We ran ωB97M-V//ωB97X-D3(BJ) on the vapor-phase elimination of atomic Br from GeOBr to give GeO (remark: not checked against measurements) and found that its bond dissociation energy at 0 K is 0.78 eV.
We ran PBEsol + Landauer transport on chlorine on the Al sublattice at the Σ3 (112)[1-10] symmetric tilt grain boundary in NiAl with the CsCl structure (solute concentration per unit boundary area: 1.24 nm⁻²) (remark: the same calculation in r2SCAN missed its lab check on pure metals' clean boundaries; may not be converged) and found that its specific resistance added to the clean boundary's is 0.151 fΩ m², its specific resistance is 0.432 fΩ m², its mean electron reflection probability is 31.2 % and its Landauer conductance per area is 0.7228 ×10¹⁵ S/m².
When an In atom (bonded to 5 O and 1 H; to 6 O without the defect; 2.20 Å from the defect) at interstitial H (charge -1; as H on metal; nearest metals In at 1.7 Å, In at 2.2 Å, Zn at 2.3 Å, Zn at 3.4 Å and In at 3.5 Å) in amorphous InGaZnO_x (In/Ga/Zn molar ratio 10/1/1) is calculated with HSE06 on r2SCAN geometries (remark: such values missed their lab check, which had only other elements; a learned potential made the glass; usually not the lowest form at this charge; includes a lasting rearrangement of the glass), the quadrupole coupling C_Q of ¹¹⁵In is -280 MHz.
We ran ωB97M-V/SMD//B3LYP-D4 on the fifth intermediate in the aqueous cleavage of the Si-N bond of Si(NH2)2F-NHSiH3 (a cluster model of silicon nitride) by HF with acetic acid (3 further explicit waters, etchant at 1 mol/L, its parts already together, associative path; at this point: adduct) and found that its Si-N Wiberg bond order (bond to the leaving group) is 0.45, its intrinsic atomic orbital charge on the central Si is 1.85 e, its intrinsic atomic orbital charge on the leaving N is -0.95 e and its Si-O Wiberg bond order (new bond) is 0.63.
When Zn0.67Mg0.33O (wurtzite), Y content 12.5% of cation sites, compensating cation vacancies 6.25% of cation sites (fully relaxed, single Zn23Mg16Y6O48 SQS) is calculated with r2SCAN+rVV10 (remark: not checked against measurements), the lattice constant a is 3.336 Å and the lattice constant c is 4.990 Å.
We ran r2SCAN+rVV10 on 4-atom Al nanocluster on ML h-BN (minimum-energy piled-up or vertical arrangement) and found that its shortest Al-Al distance within the cluster is 2.50 Å, its shortest distance to a surface N atom is 2.17 Å, its net Bader charge on the cluster is 0.18 e, its net Hirshfeld spin moment on the cluster is 0.0 μB and its adhesion energy against the free cluster frozen in this shape (positive if bound) is 0.53 eV.
We ran r2SCAN on a Pt atom occupying a Hf lattice site (Pt_Hf) in ordered Hf0.5Zr0.5O2 (Pc, No. 7) (μ_tot(q = -1) = 1 μB, μ_tot(q = -2) = 0 μB, q = -2 in a metastable atomic configuration) (remark: the host also self-traps holes; such values missed their lab check) and found that its emission width at 0 K (hole capture at charge -2) is 0.46 eV.
We ran r2SCAN+rVV10 on the reaction O-H* + MoO2Cl2 → O-MoO2Cl* + HCl at a full inhibitor layer of butanoic acid (bound by nPrCOOH + OH* → C4H7O2* + H2O; 3.4 per nm²), less one molecule per cell, on amorphous SiO2 with 4.1 OH per nm² (1.45 nm² cell) (remark: not checked against measurements; one patch of a glass that a learned potential made; the slab has a lower form) and found that its transition-state energy (relative to the separated reactants) is -0.37 eV, its activation barrier (from the adsorbed state) is 0.40 eV, its reaction energy (from the separated reactants to the adsorbed products) is -0.51 eV and its reaction energy (from the separated reactants to the separated products) is -0.24 eV.
When splitting of chemisorbed SiH3OH into adsorbed SiH2OH and a hydrogen adatom on Si-terminated Mo3Si(110) is calculated with harmonic transition-state theory on rev-vdW-DF2 (remark: this method missed its lab check on barriers; no saddle was found on the path), the log10 of the forward rate constant in s⁻¹ (200 °C) is 11.4, the log10 of the forward rate constant in s⁻¹ (300 °C) is 11.8, the log10 of the forward rate constant in s⁻¹ (400 °C) is 12.1, the log10 of the backward rate constant in s⁻¹ (300 °C, per site at unit coverages) is 13.1 and the log10 of the reaction probability per collision from the gas (300 °C) is 0.0.
We ran LDA on rutile TiO2 with 1 Ti replaced by Ca and 2 interstitial hydrogen in a supercell of 8 formula units (most stable of the configurations tested, unstressed, monoclinic Cm, axes as in ideal rutile with a ≤ b) (remark: not checked against measurements) and found that its lattice constant a is 4.492 Å, its lattice constant b is 4.806 Å, its lattice constant c is 2.992 Å, its volume per formula unit is 32.25 Å³ and its largest deviation of a cell angle from 90° is 3.2 degrees.
We ran r2SCAN on Mo in hcp Ru at the symmetric tilt grain boundary with boundary plane (10-11) and rotation axis [1-210] (substitutional at a Ru site 1.9 Å from the GB plane, one solute per 0.66 nm²) (remark: this method missed its lab check) and found that its segregation energy from a substitutional site in bulk Ru (negative if bound) is -0.03 eV.
We ran DD-r2SCAN on a Mg atom occupying a Hf lattice site (Mg_Hf) in monoclinic HfO2 (net magnetization 0 μB (q = 0), 1 μB (q = -1)) (remark: one charge is never the lowest (negative U); the host also self-traps holes; such values missed their lab check) and found that its vertical photoionization energy (hole release from charge 0) is 6.22 eV.
When gaseous NbO⁻ (triplet, anion of: niobium monoxide) is calculated with r2SCAN-D4//ωB97X-D3(BJ) (remark: the singlet is spin-contaminated, so the true gap is probably about twice this), the electronic energy of the singlet relative to the triplet is 0.12 eV.
We ran RPBE on r2SCAN geometries on a Zn atom occupying a Cu lattice site (Zn_Cu) in CuAl2 (I4/mcm, No. 140) (rich limits from the elemental reference phases or the onset of spontaneous vacancy formation, neglecting secondary compound phases) (remark: not checked against measurements) and found that its solution energy (Cu-rich, Zn from bulk Zn) is 0.56 eV and its solution energy (Al-rich, Zn from bulk Zn) is 0.11 eV.
We ran transition-state theory on rev-vdW-DF2//r2SCAN+rVV10 on MoOCl4 adsorbed on a full inhibitor layer of acetylacetone (enol) (bound by Hacac → C5H7O2* + ½ H2; 3.4 per nm²) on TiN (100), bare (in-plane cell area 1.78 nm², pressure of the gas 10 Pa) (remark: not checked against measurements; each molecule is taken to wait as the bound ion; its electronic state is in doubt; the adsorbed precursor is ionized, so this holds only at about one per cell; with estimated vibrations) and found that its log10 of the equilibrium fractional coverage by the intact molecule, ignoring reactions (400 °C) is 0.0.
We ran r2SCAN + Boltzmann transport with a constant mean free path on La2TeI2 (R-3m) (r2SCAN structure) (remark: this method missed its lab check; without dispersion, so weakly bound layers or chains may lie too far apart; the mean Hall coefficient's sign depends on the scattering that is assumed; so anisotropic that a polycrystal's value can lie far from the mean; numerically unsure, as it hardly conducts in one direction) and found that its ordinary weak-field Hall coefficient at 295 K (negative if electron-like) (field along a) is -13.6 ×10⁻¹⁰ m³/C, its ordinary weak-field Hall coefficient at 295 K (negative if electron-like) (field along c) is -8.54 ×10⁻¹⁰ m³/C and its ordinary weak-field Hall coefficient at 295 K (negative if electron-like) (averaged over directions) is -11.9 ×10⁻¹⁰ m³/C.
We ran LAK on r2SCAN geometries on an In atom (bonded to 5 O; 3.33 Å from the defect) at an O vacancy (charge +2; the missing O was bonded to 2 In and 2 Zn; nearest metals In at 2.4 Å, Zn at 2.5 Å, Zn at 2.5 Å, In at 2.7 Å and Zn at 3.0 Å) in amorphous In-Ga-Zn oxide (In:Ga:Zn = 5:1:3) (remark: such values missed their lab check, which had only other elements; a learned potential made the glass) and found that its quadrupole coupling C_Q of ¹¹⁵In is 242 MHz.
When a Cu atom occupying a C lattice site (Cu_C) in 4H-SiC (4H, C(k) site, neutral charge state, 3 unpaired electrons) is calculated with r2SCAN, the on-site force constant of Cu (softest direction) is 19.3 eV/Å², the on-site force constant of Cu (intermediate direction) is 19.3 eV/Å² and the on-site force constant of Cu (stiffest direction) is 19.4 eV/Å².
We ran RPBE//rev-vdW-DF2 on RuBr3 (P63/mcm) (remark: not checked against measurements; has imaginary modes; open d shells are described poorly without a U) and found that its harmonic free energy of formation at 200 °C (from solid Ru and Br2 gas at 1 bar) is 0.042 eV/atom, its harmonic free energy of formation at 300 °C (from solid Ru and Br2 gas at 1 bar) is 0.102 eV/atom and its harmonic free energy of formation at 400 °C (from solid Ru and Br2 gas at 1 bar) is 0.161 eV/atom.
When MoHCp(CO)3 adsorbed on Mo(110) is calculated with detailed balance with unit sticking on optB88-vdW//rev-vdW-DF2 (remark: the same calculation in rev-vdW-DF2 missed its lab check on binding energies; some starts fell apart, so it may be short-lived), the log10 of the desorption rate constant in s⁻¹ (200 °C) is -35.4, the log10 of the desorption rate constant in s⁻¹ (300 °C) is -25.6 and the log10 of the desorption rate constant in s⁻¹ (400 °C) is -18.8.
When a single Cu adatom on Co(0001) with Bi in a quarter of its top layer is calculated with transition-state theory on r2SCAN+rVV10 with RPBE's prefactor (remark: not checked against measurements; the adatom is metastable, as it's lower once it enters or rearranges the surface; the added element's arrangement is assumed), the rate per path of hopping in the easiest direction (25 °C) is 140000 s⁻¹, the rate per path of hopping in the easiest direction (100 °C) is 3.7e+06 s⁻¹, the rate per path of hopping in the easiest direction (250 °C) is 1.6e+08 s⁻¹ and the rate per path of hopping in the easiest direction (400 °C) is 1.3e+09 s⁻¹.
We ran CCSD(T)//PBE0-D3(BJ) on the gas-phase reaction InCl2(NiPr2) → InHCl2 + iPrN=CMe2 (remark: not checked against measurements) and found that its reaction enthalpy at 298 K is 81.1 kJ/mol.
When the etch step *Sr + *OH + HI(g) → *Sr-I + H2O(g) (HI turning OH into H2O, with its I going to Sr) on hydroxylated tetragonal SrTiO3(001), SrO-ended, with 3.3 OH that bridge two Sr and 3.3 lattice OH per nm² (1.21 nm² supercell) is calculated with ωB97M-V//r2SCAN+rVV10 (remark: not checked against measurements; the surface is metastable, as it has a lower form), the reaction energy (from the separated reactants to the separated products) is -1.36 eV.
We ran PBEsol ΔSCF on r2SCAN+rVV10 geometries on a C atom (bonded to H and 2 C, and to Ru of the surface; one of 4 alike) of intact adsorbed aniline on clean RuAl(110) slab (coverage 1.00 × 10¹⁴ cm⁻²) (remark: its lab check passed, but had no case like this) and found that its core-level C 1s binding energy (from the Fermi level, calibrated to one measured line) is 284.37 eV.
When perovskite SrTiO3 with 1 La for Sr and 1 Al for Ti in 4 formula units (lowest arrangement found, (001) film at -3% biaxial strain, space group P2, pseudocubic axes a ≤ b, single domain at 0 K and fixed strain) is calculated with r2SCAN+rVV10 with its own Born charges and ε∞ (remark: this method missed its lab check; for one orientation of the dopants; omits the quantum motion that keeps real SrTiO3 non-polar), the static permittivity along a is 42.6, the static permittivity along b is 58.1 and the static permittivity along c is 116.
When a vacant Zn site (Vac_Zn) in ZnO (charge +1, spin 3/2, about C3v symmetry, nucleus: Zn with 4 O at 1.94 to 2.00 Å, 2.0 Å from the atom with the most spin, mean of 6 alike) is calculated with PBEsol on HSE06 geometries, the quadrupole coupling eQVzz/h of ⁶⁷Zn is 10.8 MHz and the net spin on the atom (in its Voronoi cell) is 0.018 electrons.
When the reaction SiHCl* → Si* + HCl(g) (elimination from an adsorbed fragment; the group's Cl leaves with one of its own H atoms) bridging neighbouring atoms of two dimers in one row (Ge and Ge) on otherwise clean Si(001)-(2×1) with all first-layer atoms being Ge (2.36 nm² supercell) is calculated with r2SCAN+rVV10 (remark: not checked against measurements; a lower path may exist; the products lie above the transition state; the saddle covers only part of the step), the activation barrier (from the start of the path) is 1.05 eV and the overall barrier (largest rise from any state to a later one, desorption included) is 1.94 eV.
When the noncentrosymmetric orthorhombic Pca2₁ polymorph of ZrO2 (biaxially strained (+1%) (111) film, monodomain state, direction 1 the long axis and direction 3 the polar axis, with P measured from fluorite) is calculated with PBEsol (remark: not checked against measurements), the piezoelectric constant d33,f of a clamped film (along its normal) is -1.63 pm/V.
When an O atom (bonded to 1 In and 2 Ga at 1.82 to 2.29 Å) in low-density amorphous InGaZnO4 (5.24 g/cm³) (defect-free quenched configuration #3) is calculated with LAK on r2SCAN geometries (remark: such values missed their lab check; a learned potential made the glass), the quadrupole coupling C_Q of ¹⁷O is 4.28 MHz.
We ran r2SCAN on interstitial hydrogen in amorphous indium gallium zinc oxide (In:Ga:Zn = 1:4:1) (mean over O sites coordinated by 3 Ga and 1 Zn) (remark: a learned potential made the glass; not checked against measurements) and found that its energy relative to the average O site (charge +1) is 0.28 eV.
We ran r2SCAN on antipolar orthorhombic (Pbca) HfO2 with Si on 12.5% of the cation sites, with the dopants filling adjacent cation planes in turn, normal to the polar phase's a axis (stress-free, Hf28Si4O64 cell) (remark: not checked against measurements) and found that its shortest edge of the pseudocubic cell is 4.991 Å, its middle edge of the pseudocubic cell is 5.063 Å and its longest edge of the pseudocubic cell is 5.131 Å.
When the activated complex in the gas-phase reaction between C6H5NH2 and cyclic NHSiH2NHSiH2 yielding C6H5NHSiH2NHSiH2NH2 (singlet path; second reactant: a molecular model of a silazane ring of two Si; surface modeled: silicon nitride) is calculated with ωB97X-D3(BJ), the magnitude of the imaginary frequency is 1038 cm-1 and the total Hirshfeld charge on the first reactant's atoms is 0.23 e.